Computed values

* a-InGaZnO (In:Ga:Zn = 1:1:4), O atom (bonded to 2 Ga and 1 Zn; 2.82 Å from the defect) at an O vacancy holding one H (charge -1; as H on metal; the missing O was bonded to 1 In, 1 Ga and 2 Zn; nearest metals Ga at 1.9 Å, Zn at 2.1 Å, In at 2.4 Å, Zn at 2.6 Å and In at 3.3 Å): LAK on r2SCAN geometries (remark: such values missed their lab check; a learned potential made the glass; it may ionize in a larger cell; metals trap two of the electrons, and in HSE06 such forms are almost never as stable as charge +1) C_Q(¹⁷O) 3.77 MHz
* a-InZnO (In:Zn = 2:1), O atom (bonded to 4 Zn; 3.65 Å from the defect) at interstitial H (charge +1; as a hydroxyl; nearest metals Zn at 2.4 Å, Zn at 2.5 Å, Zn at 2.5 Å, In at 2.8 Å and Zn at 2.9 Å): HSE06 on r2SCAN geometries (remark: such values missed their lab check; a learned potential made the glass) C_Q(¹⁷O) 2.14 MHz
* a-InGaZnO (In:Ga:Zn = 4:1:1), O atom (bonded to 3 In and 1 Zn at 2.00 to 2.17 Å), pristine, quenched model 6: HSE06 on r2SCAN geometries (remark: such values missed their lab check; a learned potential made the glass) C_Q(¹⁷O) 2.00 MHz
* amorphous Ga-Zn oxide (Ga:Zn = 5:1), O atom (bonded to 3 Ga; 3.02 Å from the defect) at interstitial H (charge -1; as H on metal; nearest metals Ga at 1.5 Å, Ga at 2.5 Å, Ga at 2.8 Å, Ga at 2.9 Å and Ga at 2.9 Å): HSE06 on r2SCAN geometries (remark: such values missed their lab check; a learned potential made the glass; usually not the lowest form at this charge; includes a lasting rearrangement of the glass) C_Q(¹⁷O) 5.93 MHz
* a-InZnO (In:Zn = 1:5), O atom (bonded to 4 Zn; 3.61 Å from the defect) at an O vacancy holding one H (charge -1; as H on metal; the missing O was bonded to 4 Zn; nearest metals Zn at 1.7 Å, Zn at 1.8 Å, Zn at 1.9 Å, Zn at 2.1 Å and Zn at 3.2 Å): LAK on r2SCAN geometries (remark: such values missed their lab check; a learned potential made the glass; it may ionize in a larger cell; metals trap two of the electrons, and in HSE06 such forms are almost never as stable as charge +1) C_Q(¹⁷O) 1.23 MHz
* a-GaZnO (Ga:Zn = 1:1), O atom (bonded to 2 Ga and 1 Zn; 2.65 Å from the defect) at an O vacancy holding one H (charge -1; as H on metal; the missing O was bonded to 2 Ga and 2 Zn; nearest metals Ga at 1.7 Å, Zn at 2.1 Å, Ga at 2.3 Å, Zn at 2.4 Å and Zn at 2.8 Å): DFT (r2SCAN) (remark: such values missed their lab check; a learned potential made the glass; it may ionize in a larger cell; metals trap two of the electrons; the sign means little, as η is near 1) C_Q(¹⁷O) -4.36 MHz, η (EFG) 0.98
* a-GaZnO (Ga:Zn = 1:2), O atom (bonded to 2 Ga and 1 Zn at 1.85 to 1.97 Å), pristine, quenched model 6: HSE06 on r2SCAN geometries (remark: such values missed their lab check; a learned potential made the glass) C_Q(¹⁷O) 4.96 MHz
* amorphous In-Ga-Zn oxide (In:Ga:Zn = 10:1:1), O atom (bonded to 3 In; 3.71 Å from the defect) at interstitial H (charge -1; as a hydroxyl; nearest metals In at 2.3 Å, Zn at 2.4 Å, In at 2.5 Å, In at 2.7 Å and In at 2.9 Å): DFT (r2SCAN) (remark: such values missed their lab check; a learned potential made the glass; it may ionize in a larger cell; metals trap two of the electrons, and in HSE06 such forms are almost never as stable as charge +1; includes a lasting rearrangement of the glass) C_Q(¹⁷O) 4.55 MHz, η (EFG) 0.68
* a-InGaO (In:Ga = 1:2), O atom (bonded to 3 Ga at 1.81 to 2.10 Å), pristine, quenched model 7: HSE06 on r2SCAN geometries (remark: such values missed their lab check; a learned potential made the glass) C_Q(¹⁷O) 5.77 MHz
* a-InGaO (In:Ga = 3:1), O atom (bonded to 2 In and 1 Ga; 2.86 Å from the defect) at an O vacancy (charge +2; the missing O was bonded to 2 In and 1 Ga; nearest metals Ga at 2.3 Å, In at 2.5 Å, In at 2.5 Å, Ga at 2.6 Å and In at 2.9 Å): LAK on r2SCAN geometries (remark: such values missed their lab check; a learned potential made the glass) C_Q(¹⁷O) 4.31 MHz
* amorphous InGaZnO4 of low density (4.75 g/cm³), O atom (bonded to 1 In, 1 Ga and 1 Zn; 2.74 Å from the defect) at an O vacancy holding two H (charge 0; as two H on metals; the missing O was bonded to 2 In, 1 Ga and 1 Zn; nearest metals In at 2.0 Å, Ga at 2.3 Å, Zn at 2.6 Å, In at 2.6 Å and Zn at 3.5 Å): HSE06 on r2SCAN geometries (remark: such values missed their lab check; a learned potential made the glass; includes a lasting rearrangement of the glass) C_Q(¹⁷O) 5.52 MHz
* a-InZnO (In:Zn = 1:1), O atom (bonded to 2 In and 1 Zn at 1.92 to 2.11 Å), pristine, quenched model 5: DFT (r2SCAN) (remark: such values missed their lab check; a learned potential made the glass) C_Q(¹⁷O) 3.29 MHz, η (EFG) 0.42
* a-InGaO (In:Ga = 1:5), O atom (bonded to 2 In and 2 Ga; 3.36 Å from the defect) at interstitial H (charge -1; as a hydroxyl; nearest metals Ga at 2.6 Å, Ga at 2.6 Å, Ga at 2.7 Å, Ga at 2.8 Å and Ga at 3.0 Å): LAK on r2SCAN geometries (remark: such values missed their lab check; a learned potential made the glass; metals trap two of the electrons, and in HSE06 such forms are almost never as stable as charge +1; includes a lasting rearrangement of the glass) C_Q(¹⁷O) 2.32 MHz
* a-InGaZnO (In:Ga:Zn = 2:1:2), O atom (bonded to 2 In and 1 Ga at 1.90 to 2.11 Å), pristine, quenched model 7: DFT (r2SCAN) (remark: such values missed their lab check; a learned potential made the glass) C_Q(¹⁷O) 4.13 MHz, η (EFG) 0.34
* a-InGaO (In:Ga = 1:1), O atom (bonded to 1 In and 2 Ga at 1.89 to 2.17 Å), pristine, quenched model 6: DFT (r2SCAN) (remark: such values missed their lab check; a learned potential made the glass) C_Q(¹⁷O) 4.09 MHz, η (EFG) 0.51
* a-InGaZnO (In:Ga:Zn = 2:3:1), O atom (bonded to 1 In, 2 Ga and 1 Zn; 2.72 Å from the defect) at interstitial H (charge -1; as H on metal; nearest metals In at 1.9 Å, In at 2.0 Å, Ga at 3.0 Å, Ga at 3.2 Å and In at 3.4 Å): HSE06 on r2SCAN geometries (remark: such values missed their lab check; a learned potential made the glass; the structure isn't a minimum in HSE06; usually not the lowest form at this charge; the sign means little, as η is near 1) C_Q(¹⁷O) -2.88 MHz
* a-GaZnO (Ga:Zn = 2:1), O atom (bonded to 2 Ga and 1 Zn; 3.41 Å from the defect) at interstitial H (charge +1; as a hydroxyl; nearest metals Ga at 2.3 Å, Ga at 2.6 Å, Ga at 2.7 Å, Ga at 3.1 Å and Ga at 3.3 Å): DFT (r2SCAN) (remark: such values missed their lab check; a learned potential made the glass; includes a lasting rearrangement of the glass) C_Q(¹⁷O) 5.71 MHz, η (EFG) 0.75
* a-InGaZnO (In:Ga:Zn = 3:1:1), O atom (bonded to 2 In and 1 Ga; to 1 In and 1 Ga without the defect; 3.63 Å from the defect) at an O vacancy (charge 0; the missing O was bonded to 4 In; nearest metals In at 1.8 Å, In at 1.9 Å, In at 2.3 Å, In at 2.8 Å and Zn at 3.8 Å): LAK on r2SCAN geometries (remark: such values missed their lab check; a learned potential made the glass; the structure isn't a minimum in HSE06; includes a lasting rearrangement of the glass) C_Q(¹⁷O) 4.70 MHz
* a-InZnO (In:Zn = 1:3), O atom (bonded to 1 In and 3 Zn; 2.95 Å from the defect) at an O vacancy holding one H (charge +1; as H on metal; the missing O was bonded to 1 In and 3 Zn; nearest metals Zn at 1.8 Å, Zn at 2.0 Å, In at 2.4 Å, Zn at 2.5 Å and Zn at 3.0 Å): LAK on r2SCAN geometries (remark: such values missed their lab check; a learned potential made the glass) C_Q(¹⁷O) -2.27 MHz
* a-InGaZnO (In:Ga:Zn = 1:2:1), O atom (bonded to 2 Ga and 2 Zn; to 2 Ga and 1 Zn without the defect; 2.58 Å from the defect) at an O vacancy holding two H (charge +2; as one H on metal and a hydroxyl; the missing O was bonded to 2 Ga and 1 Zn; nearest metals Ga at 1.7 Å, Zn at 2.1 Å, Ga at 2.9 Å, Ga at 3.1 Å and Zn at 3.3 Å): DFT (r2SCAN) (remark: such values missed their lab check; a learned potential made the glass; includes a lasting rearrangement of the glass; the sign means little, as η is near 1) C_Q(¹⁷O) 3.38 MHz, η (EFG) 0.95
* a-InGaZnO (In:Ga:Zn = 5:1:3), O atom (bonded to 1 In and 3 Zn; 3.05 Å from the defect) at an O vacancy holding one H (charge -1; as H on metal; the missing O was bonded to 2 In, 1 Ga and 1 Zn; nearest metals Ga at 1.8 Å, In at 2.1 Å, In at 2.2 Å, Zn at 2.2 Å and In at 3.5 Å): LAK on r2SCAN geometries (remark: such values missed their lab check; a learned potential made the glass; it may ionize in a larger cell; metals trap two of the electrons, and in HSE06 such forms are almost never as stable as charge +1; the sign means little, as η is near 1) C_Q(¹⁷O) -2.12 MHz
* a-InGaZnO (In:Ga:Zn = 2:1:3), O atom (bonded to 3 In and 1 Ga at 1.94 to 2.52 Å), pristine, quenched model 5: DFT (r2SCAN) (remark: such values missed their lab check; a learned potential made the glass) C_Q(¹⁷O) 3.22 MHz, η (EFG) 0.48
* a-GaZnO (Ga:Zn = 1:5), O atom (bonded to 1 Ga and 2 Zn at 1.82 to 1.95 Å), pristine, quenched model 5: HSE06 on r2SCAN geometries (remark: such values missed their lab check; a learned potential made the glass) C_Q(¹⁷O) 4.44 MHz
* amorphous In-Ga-Zn oxide (In:Ga:Zn = 1:4:1), O atom (bonded to 3 Ga at 1.80 to 2.18 Å), defect-free, quenched sample 7: HSE06 on r2SCAN geometries (remark: such values missed their lab check; a learned potential made the glass) C_Q(¹⁷O) 5.53 MHz